formula & case & theory & remark & thermodynamic threshold energy at 0 K [eV] \\
\hline
ZrH$_{2}$(SH) + H⁺ + 2e⁻ channel in the electron ionization of gas-phase ZrH$_{3}$(SH) & - & PBE0-D3(BJ)//ωB97X-D3(BJ) & not checked against measurements & 16.55 \\
the gas-phase ion-pair formation e⁻ + Et2S → CH3CH2SCH2⁺ + CH3⁻ + e⁻ & parent molecule: diethyl sulfide & r2SCAN-D4//ωB97X-D3(BJ) & not checked against measurements & 10.16 \\
the gas-phase dissociative electron attachment e⁻ + CuMe2 → CuMe + CH3⁻ & - & PBE0-D3(BJ)//ωB97X-D3(BJ) & not checked against measurements; the double hybrid and the other functionals disagree & 1.34 \\
the gas-phase dissociative electron attachment e⁻ + SiH3(OtBu) → SiH2(OtBu) + H⁻ & - & PBE0-D3(BJ)//ωB97X-D3(BJ) & not checked against measurements & 3.11 \\
the gas-phase dissociative ionization e⁻ + IrClBr → IrBr⁺ + Cl + 2 e⁻ & - & PBE0-D3(BJ)//ωB97X-D3(BJ) & not checked against measurements & 12.78 \\
Mg(CF$_{3}$) + Cl⁺ + 2e⁻ channel in the electron ionization of gas-phase Mg(CF$_{3}$)Cl & - & r2SCAN-D4//ωB97X-D3(BJ) & not checked against measurements & 17.70 \\
gas-phase dissociative ionization e⁻ + Rh(Me-amd)(CO)2 → Rh(CO)2⁺ + Me-amd + 2 e⁻ & Me-amd: N,N'-dimethylacetamidinato & PBE0-D3(BJ)//ωB97X-D3(BJ) & not checked against measurements; a ground state's spin is unsure & 11.59 \\
dissociative attachment process e + HfCl$_{3}$(OSiH$_{3}$) → Cl + HfCl$_{2}$(OSiH$_{3}$)⁻ in the gas phase & - & ωB97M-V//ωB97X-D3(BJ) & not checked against measurements & 4.11 \\
loss of Cl⁻ from IrCl(CO) on gas-phase electron attachment to leave neutral Ir(CO) & - & r2SCAN-D4//ωB97X-D3(BJ) & not checked against measurements & -0.05 \\
gas-phase dissociative ionization e⁻ + RuCpH(CO) → RuH(CO) + Cp⁺ + 2 e⁻ & - & PBE0-D3(BJ)//ωB97X-D3(BJ) & not checked against measurements & 11.90 \\
loss of Cl⁻ from WOCl on gas-phase electron attachment to leave neutral WO & - & ωB97M-V//ωB97X-D3(BJ) & not checked against measurements; a ground state's spin is unsure & 0.84 \\
electron-impact ion-pair formation from gas-phase GaH(AsH$_{3}$) giving Ga(AsH$_{3}$)⁺ and H⁻ & - & CCSD(T)//ωB97X-D3(BJ) & not checked against measurements & 7.51 \\
the gas-phase ion-pair formation e⁻ + C6F14 → CF3CF2CF2CF2CF2CF2⁺ + F⁻ + e⁻ & parent molecule: perfluorohexane & r2SCAN-D4//ωB97X-D3(BJ) & not checked against measurements & 10.75 \\
gas-phase dissociative ionization e⁻ + BiMe3 → BiMe2 + CH3⁺ + 2 e⁻ & - & CCSD(T)//ωB97X-D3(BJ) & not checked against measurements & 11.95 \\
gas-phase ion-pair formation e⁻ + SiH2F(NsBu2) → SiH2(NsBu2)⁺ + F⁻ + e⁻ & - & PBE0-D3(BJ)//ωB97X-D3(BJ) & not checked against measurements & 9.17 \\
electron-induced cleavage of a free SiF(OH)$_{2}$ molecule into neutral SiF(OH), the OH⁺ fragment ion and 2 outgoing electrons & - & PBE0-D3(BJ)//ωB97X-D3(BJ) & not checked against measurements & 16.38 \\
electron-impact ion-pair formation from gas-phase InCl$_{2}$Br giving InCl$_{2}$⁺ and Br⁻ & - & B2GP-PLYP-D3(BJ)//ωB97X-D3(BJ) & not checked against measurements & 8.05 \\
the gas-phase dissociative electron attachment e⁻ + WF2(OH) → WF2⁻ + OH & - & PBE0-D3(BJ)//ωB97X-D3(BJ) & not checked against measurements; a ground state's spin is unsure & 3.45 \\
electron-impact ion-pair formation from gas-phase LaCl$_{3}$(AsH$_{3}$) giving LaCl$_{2}$(AsH$_{3}$)⁺ and Cl⁻ & - & B2GP-PLYP-D3(BJ)//ωB97X-D3(BJ) & not checked against measurements & 7.33 \\
gas-phase dissociative electron attachment e⁻ + Ta(NtBu)(NH2)2 → Ta(NH2)2⁻ + NtBu & - & r2SCAN-D4//ωB97X-D3(BJ) & not checked against measurements & 5.85 \\
the gas-phase ion-pair formation e⁻ + WCp(CO)2(NO) → WCp(CO)2⁺ + NO⁻ + e⁻ & - & ωB97M-V//ωB97X-D3(BJ) & not checked against measurements; far from the other functionals; a ground state's spin is unsure & 10.44 \\
gas-phase ion-pair formation e⁻ + SiF3(NMe2) → SiF2(NMe2)⁺ + F⁻ + e⁻ & - & r2SCAN-D4//ωB97X-D3(BJ) & not checked against measurements & 10.73 \\
Os⁺ + O + 2e⁻ channel of gas-phase OsO electron ionization & - & B2GP-PLYP-D3(BJ)//ωB97X-D3(BJ) & not checked against measurements; a ground state's spin is unsure; lacks the spin-orbit correction & 13.50 \\
the gas-phase dissociative ionization e⁻ + Mo(O)Me → MoO + CH3⁺ + 2 e⁻ & - & B2GP-PLYP-D3(BJ)//ωB97X-D3(BJ) & not checked against measurements & 12.66 \\
CCl + Cl⁺ + 2e⁻ channel in the electron ionization of gas-phase CCl$_{2}$ & - & B2GP-PLYP-D3(BJ)//ωB97X-D3(BJ) & this method's mean absolute error is over its lab check's limit & 16.09 \\
gas-phase ion-pair formation e⁻ + c-C4H3F5 → C4H2F5⁺ (SMILES FC1[CH]C(F)(F)C1(F)F) (rearranged) + H⁻ + e⁻ & parent molecule: 1,1,2,2,3-pentafluorocyclobutane & PBE0-D3(BJ)//ωB97X-D3(BJ) & not checked against measurements & 11.69 \\
ionizing electron–CF$_{3}$NO collision in the gas phase that yields the CF$_{3}$ cation, a neutral NO fragment and 2 free electrons & parent molecule: trifluoronitrosomethane & CCSD(T)//ωB97X-D3(BJ) & - & 10.75 \\
the gas-phase dissociative ionization e⁻ + TeBr(NH2) → TeBr + NH2⁺ + 2 e⁻ & - & CCSD(T)//ωB97X-D3(BJ) & not checked against measurements & 13.42 \\
GaF$_{2}$⁺ formation from gas-phase GaF$_{2}$Br (e⁻ + GaF$_{2}$Br → GaF$_{2}$⁺ + Br + 2e⁻) & - & PBE0-D3(BJ)//ωB97X-D3(BJ) & not checked against measurements & 12.82 \\
gas-phase dissociative ionization e⁻ + YMe2 → YMe + CH3⁺ + 2 e⁻ & - & CCSD(T)//ωB97X-D3(BJ) & not checked against measurements & 12.05 \\
the gas-phase dissociative ionization e⁻ + Sn(CH2Ph)Cl3 → SnCl3⁺ + CH2Ph + 2 e⁻ & - & ωB97M-V//ωB97X-D3(BJ) & not checked against measurements & 11.09 \\
ionizing electron–RuI$_{2}$(CO) collision in the gas phase that yields the RuI$_{2}$ cation, a neutral CO fragment and 2 free electrons & - & ωB97M-V//ωB97X-D3(BJ) & not checked against measurements; a ground state's spin is unsure & 10.46 \\